{"compound": "Mg7In3", "space_group": "C2/m", "method": "r2SCAN", "interband ε2 at 3 eV": 5.6, "interband ε2 at 5 eV": 1.0}
{"compound": "Ba2Cu2Ga", "space_group": "Immm, No. 71", "method": "r2SCAN", "interband ε2 at 3 eV": 7.4, "interband ε2 at 5 eV": 4.7}
{"compound": "AcNi3Cu2", "space_group": "P6/mmm, No. 191", "method": "r2SCAN", "interband ε2 at 0.5 eV": 26, "interband ε2 at 0.75 eV": 48, "interband ε2 at 1 eV": 42, "interband ε2 at 1.25 eV": 35, "interband ε2 at 1.5 eV": 30, "interband ε2 at 2 eV": 21}
{"compound": "Sr3Ni2Ga3", "space_group": "C2/m, No. 12", "method": "r2SCAN", "interband ε2 at 3 eV": 6.1, "interband ε2 at 5 eV": 3.9}